Computed values

## CO₂ in No. 227
LDA results
lowest optical phonon at the zone centre (negative if imaginary): -406.8 cm⁻¹
mean electronic relative permittivity: 2.863

## Cu2CdSnO4 in P-3m1, -2% uniaxial strain along [1-100]
SevenNet-l3i5 (machine-learned potential) results
volume: 15.1 Å³/atom

## cuprite Cu₂O, +2.4% (111) biaxial strain, out-of-plane dimension fixed
r2SCANh results
computed smallest direct gap: 1.441 eV
experimental value: unstrained Cu2O (Pn-3m): band gap 2.2 eV (0 K)

## HgZn₃Se₂Te₂ in No. 25, +1% (001) biaxial strain, out-of-plane dimension fixed
optB88-vdW results
computed smallest direct gap: 0.321 eV